Simulation summary

At the PBE+rVV10L level, Y2In [#194] shows a density of states within about 0.2 eV of the Fermi level of 1.308 states/eV per atom.

At the WC level, Ti2CS [P63/mmc] (at 2 GPa) shows a density of states within about 0.2 eV of the Fermi level of 0.262 states/eV per atom.

According to DFT-r2SCAN, rock-salt InSe [Fm-3m] has a density of states within about 0.2 eV of the Fermi level of 0.483 states/eV per atom, a mean Fermi velocity of 8.456 10⁵ m/s, a shear modulus (Hill average) of 12.33 GPa, a Young's modulus (Hill average) of 34.54 GPa, an elastic constant C11 of 68.74 GPa and an elastic constant C12 of 52.27 GPa.

According to DFT-r2SCAN, Ru2CoNi [#47] has a density of states within about 0.2 eV of the Fermi level of 1.128 states/eV per atom, a mean Fermi velocity of 3.452 10⁵ m/s, a spin polarisation near the Fermi level of -9.28 % and a largest spin moment on one atom of 1.657 μB.

At the DFT-PBE level, TiTa2Nb2Ru5 [#123] (under biaxial strain of +3% in the (001) plane, other dimensions fixed) shows a density of states within about 0.2 eV of the Fermi level of 1.040 states/eV per atom, an energy relative to the unstrained cell of 40.66 meV/atom and a mean in-plane stress, positive in tension of 13.31 GPa.

At the revPBE level, CdTiH3F3 [#47] (uniaxial strain ∥ [010]: +2.4%, transverse dimensions constant) shows a density of states within about 0.2 eV of the Fermi level of 0.133 states/eV per atom, a spin polarisation near the Fermi level of 74.50 % and a largest spin moment on one atom of 0.373 μB.

At the DFT-PBEsol level, AgCu2Sn [#38] ((100) in-plane biaxial strain of -1%) shows a density of states within about 0.2 eV of the Fermi level of 0.261 states/eV per atom, an energy relative to the unstrained cell of 1.533 meV/atom and a mean in-plane stress, positive in tension of -1.392 GPa.

According to DFT-PBEsol, TaVN2 [P-6m2] (+2% biaxial strain in the (0001) plane) has a density of states within about 0.2 eV of the Fermi level of 0.131 states/eV per atom, an energy relative to the unstrained cell of 17.93 meV/atom and a mean in-plane stress, positive in tension of 14.63 GPa.

At the WC level, InB3N4 [#25] shows a density of states within about 0.2 eV of the Fermi level of 0.119 states/eV per atom.

At the revPBE level, Li3BiAs2Cl2 [#42] (at 3 GPa) (remark: doubtful) shows a density of states within about 0.2 eV of the Fermi level of 0.241 states/eV per atom.

According to DFT-PBE, Ti3MoSi3Ge [#6] ((001) in-plane biaxial strain of -1%) has a density of states within about 0.2 eV of the Fermi level of 0.568 states/eV per atom.

At the DFT-PBE level, CoAl [C2/m] (no spin) shows a density of states within about 0.2 eV of the Fermi level of 0.808 states/eV per atom and an energy relative to the ferromagnetic start of 4.57 meV per Co atom.